DFT results

r2SCAN gives the bcc Mo Σ13 (510)[001] symmetric tilt grain boundary containing Ge (replacing Mo at the most open boundary site, coverage of one solute atom per 0.76 nm²) (remark: this method missed its lab check) a solute binding energy relative to a substitutional site in bulk Mo, negative if bound of -0.05 eV.